| Formula | Symmetry | Functional | Hull distance [meV per atom] | E_coh [eV/atom] | Theoretical density [g/cm3] |
|---|---|---|---|---|---|
| Ba8As5Br | I-4, no. 82 | r²SCAN+rVV10 | 0.0 | 4.01 | 5.24 |